First-principles data

| formula | theory | remark | ideal work of separation [J m⁻²] |
|---|---|---|---|
| Pt(111) deposited on InTaO4(110) | r2SCAN+rVV10 | this method failed a lab check: work of separation | 1.40 |